According to r2SCAN meta-GGA, Zn2TeSe (P-4m2) has a shear elastic modulus of 27 GPa and an E of 70 GPa. At the r2SCAN meta-GGA level, the (211) facet of anti-rutile dititanium nitride shows a WF of 3.36 eV. According to r2SCAN meta-GGA, Y4InN3 (P63/mmc) has a magnetization M of 0.00 μB/atom. At the r2SCAN, Reuss's bound at 300 K level, Ba₃(AsO₄)₂ (tribarium diarsenate) (R3̄m) shows a bulk modulus (Reuss bound) at room temperature calculated with r²SCAN of 71.1 GPa. At the r2SCAN meta-GGA level, Mg6 O8 Ru1 (Fm3̄m) shows a max. atomic moment of 1.15 Bohr magnetons and a saturation magnetization of 0.00 T. At the r2SCAN meta-GGA level, the (11-20) surface of LuFeO3 (P63cm) shows an E_surf of 1.12 J m-2. According to r2SCAN meta-GGA, C3 Hf2 Ti1 (Immm) has a bulk modulus B of 247 GPa. At the r2SCAN meta-GGA level, C1 Th2 (R3̄m) shows a density of 10.57 g/cc and a cohesive energy of the solid of 6.76 eV atom⁻¹. At the r2SCAN meta-GGA level, the (010) facet of Ba2 Ca1 O3 (Fddd) shows an E_vac − E_VBM of 3.42 eV. At the HSE06 hybrid DFT level, Nd2MoTe4O14 (P-1) (remark: 4f levels left out) shows a theoretical minimum vertical gap between the valence and conduction bands of 4.55 eV. At the the RPA on the spins' coupling (on r2SCAN+U's orbitals) level, zircon-type praseodymium chromate(V) shows an E_AFM − EFM (RPA) of -9 meV per magnetic atom. According to HSE06 hybrid DFT, O6 Si2 Zr1 (C2/c) has a theoretical minimum vertical gap between the valence and conduction bands of 6.88 eV. At the HSE06+D3 level, Cr2 Mn1 O8 (P3̄) (remark: the magnetic order is undecided) shows a max. atomic moment of 2.51 Bohr magnetons, a saturation magnetization of 0.24 T and a ferromagnetic stabilization energy relative to the lowest competing magnetic order of 0.0 meV per magnetic atom. At the r2SCAN meta-GGA level, Co2 Ga3 Y1 (P6/mmm) shows a max. atomic moment of 0.92 Bohr magnetons, a saturation magnetization of 0.00 T, an abs((N_↑ − N_↓)/(N_↑ + N_↓)) at EF of 0.00 % and a ferromagnetic stabilization energy relative to the lowest competing magnetic order of -14 meV per magnetic atom. At the r2SCAN meta-GGA level, Co1 Fe2 Mn1 (Fm3̄m) shows a max. atomic moment of 3.31 Bohr magnetons, a saturation magnetization of 2.61 T, an abs((N_↑ − N_↓)/(N_↑ + N_↓)) at EF of 68 % and a ferromagnetic stabilization energy relative to the lowest competing magnetic order of 104 meV per magnetic atom. At the r2SCAN meta-GGA level, Ca1 Mg1 P2 Sr1 (P3m1) shows a magnetization M of 0.00 μB/atom. At the r2SCAN meta-GGA level, As2 La1 Ni1 (P2₁/m) (NM calculation) shows a formation energy per atom of -1.00 eV atom⁻¹. At the r2SCAN meta-GGA level, the (010) facet of Co1 Zr3 (Cmcm) shows an E_surf of 1.49 J m-2. According to r2SCAN meta-GGA, Re1 Ta2 W1 (Fm3̄m) has a bulk modulus B of 280 GPa. At the r2SCAN+U level, HgMoO4 (C2/c) shows a formation energy per atom of -1.49 eV atom⁻¹. According to DFT-LDA, Bi1 Ca1 Cu1 (P6₃/mmc) (compare: mixture) has a V_LDA of 22.95 Å³/atom and an E_form calculated within the LDA of -0.523 eV atom⁻¹. At the r2SCAN meta-GGA level, NaYZrS4 (P2/m) shows a bulk modulus B of 35 GPa. According to r2SCAN meta-GGA, SrMgF₄ (strontium magnesium tetrafluoride) (C2/c) has a density of 3.79 g/cc, a decomposition energy (negative if stable) of 48 meV per atom and a cohesive energy of the solid of 5.16 eV atom⁻¹. In the lab, SrMgF4 (Cmcm) shows a density of 3.9 g/cm³ (X-ray density, X-ray powder diffraction). At the r2SCAN meta-GGA level, Ce1 N6 Nb2 Sr2 (I4/mmm) shows a magnetization M of 0.00 μB/atom. At the r2SCAN meta-GGA level, Ca3 Pd4 Si4 (Immm) shows a bulk modulus B of 95 GPa. At the r2SCAN+D4 level, S₂Br₂ (sulfur monobromide) (Aea2) shows a magnetization M of 0.00 μB/atom. At the the RPA on formation and cohesion (on r2SCAN's orbitals) level, Ca4 Cu3 Pd1 (Pmm2) shows a RPA cohesive energy of 2.71 eV atom⁻¹ and a formation energy in the random phase approximation of -0.26 eV atom⁻¹. According to r2SCAN+DMFT at 600 K, spinel LiTi2O4 (Fd-3m) has a magnetic-ion character at the poorer band edge in DMFT, set to 0 if gapless or if a wide band determines the gap of 0.00 %. At the r2SCAN meta-GGA level, orthorhombic zinc monoarsenide shows a density of 6.00 g/cc, a decomposition energy (negative if stable) of 23 meV per atom and a cohesive energy of the solid of 2.37 eV atom⁻¹. At the AFQMC on the volume (against r2SCAN) level, AlGeO3 (P-31m) shows a relative AFQMC correction to the equilibrium volume of 0.2 %. According to the RPA on formation and cohesion (on r2SCAN's orbitals), Ba8As5H (I-4) (remark: from grey As) has a formation energy in the random phase approximation of -1.21 eV atom⁻¹. According to r2SCAN meta-GGA, the (012) surface of Fe13Ge2 (P-1) has an E_surf of 2.20 J m-2.